AlN(0001) at an F coverage of 3/4 relative to the outermost Al atoms, recoil ejection of F from the surface, individual trajectory of fluorine recoiling perpendicularly outward from the very top of the slab, initial kinetic energy 8.022 eV, 1 F–Al bond to the surface, 0 K, 1.00 nm² cell
functional: r2SCAN molecular dynamics
remark: the fragment may still share charge with the slab where its flight was stopped
outward z-displacement of F at time 6.18 fs: 0.54 Å
outward z-displacement of F at time 13.32 fs: 1.07 Å
outward z-displacement of F at time 20.29 fs: 1.51 Å
outward z-displacement of F at time 30.09 fs: 2.04 Å
outward z-displacement of F at time 41.41 fs: 2.58 Å